{"compound": "4H-SiC", "space_group": "P63mc", "system": "interstitial O, 4H polytype, charge -1, spin 1/2, about Cs symmetry", "method": "DD-PBE0 on HSE06 geometries", "remark": "this charge is never the stable one; probably depends on the cell's size", "net spin on all the C atoms [electrons]": 0.31, "net spin on all the O atoms [electrons]": 0.01, "net spin on all the Si atoms [electrons]": 0.68}